First-principles data

the aqueous cleavage of the Si-O bond of SiF-O at a corner of the cube Si8O12, whose other corners bear H (a cluster model of SiO2) by water, 3 further explicit waters, in pure water, associative path / r2SCAN-D4/SMD//B3LYP-D4 (remark: this method missed its lab check) / ΔG of the reactant complex vs. separated reactants (25 °C): 22.8 kJ mol⁻¹ / Gibbs free energy of the first transition state (Si-O bond formation) relative to the separated reactants at 25 °C: 51.0 kJ mol⁻¹ / G<sub>rel</sub> of the 1st intermediate (adduct, T = 25 °C, referenced to separated reactants): 14.6 kJ mol⁻¹ / G(INT2, adduct) − G(separated reactants) at 25 °C: 23.7 kJ mol⁻¹ / Gibbs free energy of TS3 (Si-O bond cleavage and H transfer) relative to the separated reactants at 25 °C: 55.6 kJ mol⁻¹ / free energy of the product complex with respect to the isolated reactants at 25 °C: 9.1 kJ mol⁻¹
the gas-phase reaction GaBr3(NH2Me) → GaBr3 + MeNH2 / a collision-limit estimate on PBE0-D3(BJ) (remark: not checked against measurements) / upper-bound log10 k(p→∞) at 200 °C, with k in s⁻¹: 2.9 / upper-bound log10 k(p→∞) at 300 °C, with k in s⁻¹: 5.5 / upper-bound log10 k(p→∞) at 400 °C, with k in s⁻¹: 7.4